First-principles data

crystal  system  method  remark  energy relative to AbA Bc stacking [meV per unit cell]  interlayer spacing between the facing atomic planes [Å]
bilayer of boron phosphide on WSSe (Se-W-S from the bottom) midway between AbA Bc and AbA Ca stacking  stacking notation starts at the bottom, capitals mark anions, common in-plane lattice imposed on the layers  rev-vdW-DF2  not checked against measurements; sensitive to the choice of valence shells  27.07  3.447